DFT results

TiBeSi(301) surface (Pnma, #62)
functional: r2SCAN
work function Φ: 4.06 eV